Computed values

Be2MgP2 (space group P-3m1, trigonal) by r2SCAN => average net Bader charge per Mg atom 1.68 e, average net Bader charge per Be atom 1.62 e, average net Bader charge per P atom -2.47 e
Cu2Ni2La (space group I4/mmm, tetragonal) by r2SCAN => nearest-neighbour Ni–Ni distance 2.34 Å, shortest Ni–Cu distance 2.43 Å, shortest La–Ni distance 2.98 Å
RuNiMnSi (space group F-43m, cubic) by r2SCAN => plasma energy 4.72 eV, root mean square (RMS) electron velocity on the Fermi surface 5.92 ×10⁵ m/s, ρ·λ 15.0 ×10⁻¹⁶ Ω m², spin polarization P of the electric current 96 %
CuLaSeS (space group P21/c, monoclinic) by HSE06 => computed minimum direct band gap 1.64 eV, computed electronic band gap Eg with SOC included 1.61 eV